Simulation summary

[transition-state theory on RPBE//r2SCAN+rVV10] SiO2 (amorphous, F coverage 4.1 nm⁻²), etch step (*O)3SiF + HF(g) → (*O)2SiF2 + *OH (HF breaking the Si-O back bond), cleavage of the 1.64 Å bond of the Si initially coordinated by F at 1.56 Å and O at 1.61, 1.62 and 1.64 Å, cell area 1.45 nm² (remark: r2SCAN+rVV10 missed its lab check on barriers; one patch of a glass that a learned potential made; one site of one small amorphous model; the surface is metastable, as it has a lower form): log10(r/s⁻¹) for barrier crossing per vacant site from the gas at 1 Torr and 25 °C = -18.3, log10(r/s⁻¹) for barrier crossing per vacant site from the gas at 1 Torr and 250 °C = -9.4, log10(r/s⁻¹) for barrier crossing per vacant site from the gas at 1 Torr and 600 °C = -4.6